A Cuᵢ-N_O pair in m-hafnium(IV) oxide (charge +1, spin 1/2, on the O site with 3 Hf at a mean 2.08 Å, about C1 symmetry, nucleus: Cu with 1 N at 1.90 Å, 3 O at 1.94 to 1.95 Å and 2 Hf at 2.52 to 2.54 Å, part of the defect and with the most spin) was studied in DFT-HSE06 (remark: transition-metal guests' couplings missed their lab check; much of the isotropic part may be the PAW potential's error; the orbital term is left out, and may be large), where its isotropic ⁶³Cu hyperfine coupling a equals -244 MHz.

Within rev-vdW-DF2, the band of the antisymmetric Si-O stretch of O bonded to two Si (one mode per cell) at the reacting site before the step O-SiMe3* + Sn(NMe2)4 → O-Sn(NMe2)3* + SiMe3(NMe2) (earlier: SiMe3(NMe2) binds at O-H and loses NMe2 as HNMe2) on alpha-cristobalite SiO₂ (101) surface carrying 4.9 × 10¹⁴ single silanols/cm² (1.6 nm² cell) (remark: such values missed their lab check in r2SCAN+rVV10) is found to have a harmonic wavenumber of 1042 cm-1.